DFT results

We ran vdW-DF3-opt1 on Sn3Ga (Pm-3m, cubic) (at the lattice parameters of Cu3Ga) (remark: doubtful) and found that its mean Fermi velocity ⟨v_F⟩ is 14.28 10⁵ m/s.
We ran HSE06 hybrid DFT on ordered In0.5Al0.5Ag3 (P4/mmm, tetragonal) (remark: doubtful: it includes the strain energy of another functional's geometry) and found that its ΔE_f is -0.04 eV per atom.